At the time-dependent r2SCAN level, VAs (Cmcm) shows a main peak position of the TDDFT energy-loss function of 20.5 eV.

At the time-dependent r2SCAN level, cubic Cr4GaTe8 (F-43m, cubic) shows a main peak position of the TDDFT energy-loss function of 17.1 eV.

At the time-dependent r2SCAN level, V5InC2 (Immm) shows a main peak position of the TDDFT energy-loss function of 21.9 eV.

At the time-dependent r2SCAN level, Co2TiSi (Fm-3m) shows a main peak position of the TDDFT energy-loss function of 21.3 eV.

At the time-dependent LDA level, monoclinic Ir6Ba7O19 (C2/m, monoclinic) shows a main peak position of the TDDFT energy-loss function of 28.1 eV.

According to time-dependent LDA, cubic GeSi7 (P-43m, cubic) has a main peak position of the TDDFT energy-loss function of 16.6 eV.

At the time-dependent r2SCAN level, rock-salt MgO shows a main peak position of the TDDFT energy-loss function of 23.8 eV.

At the time-dependent r2SCAN level, tetragonal Sn2Co (I4/mcm, tetragonal) shows a main peak position of the TDDFT energy-loss function of 16.0 eV.

At the time-dependent r2SCAN level, tetragonal Zr3Si2 (P4/mbm, tetragonal) shows a main peak position of the TDDFT energy-loss function of 18.3 eV.

According to time-dependent r2SCAN, orthorhombic Ce4C2Cl5 (Immm, orthorhombic) has a main peak position of the TDDFT energy-loss function of 28.3 eV.